CsCuHfS3 [Cmcm] / DFT-PBE / E_f -1.3 eV atom⁻¹